When ZrTe4 (P4/mcc) is calculated with r²SCAN+rVV10 (remark: without scattering by electrons; metallic, and in good metals electrons carry most of the heat; the lattice part leaves out scattering by electrons, so may be too high), the κ$_{e}$ at room temperature (Wiedemann–Franz, r2SCAN) is 8.10 W m-1 K-1, the r2SCAN phonon thermal conductivity in the a direction at room temperature from Boltzmann transport theory is 3.82 W m-1 K-1, the lattice thermal conductivity along the b axis at room temperature (BTE, r2SCAN) is 3.82 W m-1 K-1, the κ$_{ph}$ ∥ c (300 K, BTE, r2SCAN) is 6.18 W m-1 K-1, the isotopically pure average lattice thermal conductivity at room temperature (r2SCAN, BTE) is 4.71 W m-1 K-1 and the largest principal value of the r2SCAN BTE lattice thermal conductivity tensor at room temperature is 6.18 W m-1 K-1.

We ran DFT-HSE06 on Hf2InN (P63/mmc) (remark: without scattering by electrons; metallic, and in good metals electrons carry most of the heat; the lattice part leaves out scattering by electrons, so may be too high) and found that its κ$_{e}$ at room temperature (Wiedemann–Franz, r2SCAN) is 31.00 W m-1 K-1, its 300 K lattice thermal conductivity (LTC) along a from the Peierls–Boltzmann equation using HSE06 is 25.01 W m-1 K-1, its κ$_{lat}$ along the b axis at room temperature from the phonon Boltzmann equation in HSE06 is 25.01 W m-1 K-1, its κ$_{L}$,c (300 K, BTE, HSE06) is 12.15 W m-1 K-1, its isotopically pure mean κ$_{L}$ at room temperature (HSE06, BTE) is 21.99 W m-1 K-1 and its lattice thermal conductivity along the most conductive direction at room temperature from the Boltzmann transport equation with HSE06 is 25.01 W m-1 K-1.

We ran DFT-r2SCAN on Sc2SiTe (R-3m) (remark: without scattering by electrons; metallic, and in good metals electrons carry most of the heat; the lattice part leaves out scattering by electrons, so may be too high) and found that its κ$_{el}$ at room temperature from the Wiedemann–Franz relation is 34.00 W m-1 K-1, its r2SCAN phonon thermal conductivity in the a direction at room temperature from Boltzmann transport theory is 9.04 W m-1 K-1, its lattice thermal conductivity along the b axis at room temperature (BTE, r2SCAN) is 9.04 W m-1 K-1, its κ$_{ph}$ ∥ c (300 K, BTE, r2SCAN) is 8.75 W m-1 K-1, its isotopically pure average lattice thermal conductivity at room temperature (r2SCAN, BTE) is 9.32 W m-1 K-1 and its largest principal value of the r2SCAN BTE lattice thermal conductivity tensor at room temperature is 9.04 W m-1 K-1.

We ran HSE06+D3 on Ge$_{3}$Te$_{4}$ (R$\bar{3}$m, No. 166) (remark: without scattering by electrons; metallic, and in good metals electrons carry most of the heat; the lattice part leaves out scattering by electrons, so may be too high) and found that its κ$_{e}$ at room temperature (Wiedemann–Franz, r2SCAN) is 10.00 W m-1 K-1, its 300 K lattice thermal conductivity (LTC) along a from the Peierls–Boltzmann equation using HSE06 is 3.30 W m-1 K-1, its κ$_{lat}$ along the b axis at room temperature from the phonon Boltzmann equation in HSE06 is 3.30 W m-1 K-1, its κ$_{L}$,c (300 K, BTE, HSE06) is 1.37 W m-1 K-1, its lattice thermal conductivity along the most conductive direction at room temperature from the Boltzmann transport equation with HSE06 is 3.30 W m-1 K-1 and its isotopically pure mean κ$_{L}$ at room temperature (HSE06, BTE) is 2.70 W m-1 K-1.